Calculated properties

[r²SCAN, from the Fermi surface] HoCoSn (space group Pnma): directionally averaged Drude plasma energy = 1.50 eV